r²SCAN on r²SCAN+rVV10 geometries run on hexagonal La2O3 with a bare (0001) surface, C atom (in C5H7O2; bonded to O and 2 C; one of 2 alike) of reacted acetylacetone (enol) (split into C5H7O2 (on La) and H (on O)), at a coverage of 0.83/nm² (remark: other products may be lower; a little less sure, as it converged slowly) finished: Bader charge of C with the core hole (hole charge included) = -0.37 e, extra electrons in the adsorbate's Bader volumes with the core hole relative to the ground state (overestimate of charge transfer) = 0.21
r²SCAN on r²SCAN+rVV10 geometries run on clean Cu(111) surface, C atom (in CH3N; bonded to 3 H and N) of the adsorbed product of the step NMe2* → NMe* + CH3* (earlier: NMe2 is adsorbed alone), at a coverage of 1.14/nm² (remark: the product may have lower forms) finished: ground-state partial charge on C from Bader analysis = 0.42 e, Bader charge of C with the core hole (hole charge included) = -0.73 e, extra electrons in the adsorbate's Bader volumes with the core hole relative to the ground state (overestimate of charge transfer) = 0.61
r²SCAN on r²SCAN+rVV10 geometries run on F/a-Al2O3 at 7.2 F atoms nm⁻², C atom (bonded to O and W; one of 6 alike) of intact adsorbed W(CO)6, at a coverage of 0.90/nm² (remark: one small patch, and a learned potential made the glass; the surface is metastable, as it has a lower form) finished: ground-state partial charge on C from Bader analysis = 0.88 e, Bader charge of C with the core hole (hole charge included) = 0.34 e, extra electrons in the adsorbate's Bader volumes with the core hole relative to the ground state (overestimate of charge transfer) = 0.06, peak-to-peak variation of the initial-state carbon 1s shift among like atoms = 0.55 eV
r²SCAN on r²SCAN+rVV10 geometries run on F/a-HfO2 at 6.7 F atoms nm⁻², C atom (bonded to 3 H and C) of intact adsorbed EtOH, at a coverage of 0.84/nm² (remark: one small patch, and a learned potential made the glass; the surface is metastable, as it has a lower form; a bond of the surface opens) finished: ground-state partial charge on C from Bader analysis = 0.00 e, Bader charge of C with the core hole (hole charge included) = -1.09 e, extra electrons in the adsorbate's Bader volumes with the core hole relative to the ground state (overestimate of charge transfer) = 0.08
DFT (r2SCAN) run on monoclinic ZrO2, carbon-aluminum pair (CO–AlZr), charge +1, on the O site with 3 Zr at 2.05 to 2.16 Å, atom: C with 2 O at 1.44 to 1.49 Å, 1 Al at 1.92 Å and 1 Zr at 2.39 Å, part of the defect finished: ground-state q_Bader(C) = -0.07 e
DFT (r2SCAN) run on diamond-cubic Ge, carbon-bismuth pair (CGe–BiGe), at the measured lattice, charge +1, atom: C with 3 Ge at 2.08 Å and 1 Bi at 2.39 Å, part of the defect finished: ground-state q_Bader(C) = -1.12 e
r²SCAN on r²SCAN+rVV10 geometries run on (101) face of alpha-cristobalite SiO2 carrying 4.9 hydroxyls per square nanometre as single silanols, C atom (bonded to H, 2 C and Sc; C-C 1.42 to 1.43 Å, C-Sc 2.44 Å) of intact adsorbed Sc(MeCp)3, at a coverage of 0.61/nm² (remark: partly dissociated, with a bond stretched by over 18%) finished: ground-state partial charge on C from Bader analysis = -0.28 e, Bader charge of C with the core hole (hole charge included) = -1.32 e, extra electrons in the adsorbate's Bader volumes with the core hole relative to the ground state (overestimate of charge transfer) = 0.07
r²SCAN on r²SCAN+rVV10 geometries run on W(110), with half a layer of O in threefold hollows (2×1), C atom (in C2H5S; bonded to 3 H and C) of reacted EtSH (split into C2H5S (on W) and H (on W)), coverage 0.88 per nm² (remark: other products may be lower) finished: ground-state partial charge on C from Bader analysis = 0.00 e, Bader charge of C with the core hole (hole charge included) = -1.12 e, extra electrons in the adsorbate's Bader volumes with the core hole relative to the ground state (overestimate of charge transfer) = 0.43
r²SCAN on r²SCAN+rVV10 geometries run on bare TiN(100), C atom (in C4H10O3P; bonded to 2 H and 2 C; one of 2 alike) of reacted BuPO3H2 (split into C4H10O3P (on Ti) and H (on Ti)), coverage 0.56 per nm² (remark: other products may be lower) finished: ground-state partial charge on C from Bader analysis = 0.07 e, peak-to-peak variation of the initial-state carbon 1s shift among like atoms = 0.30 eV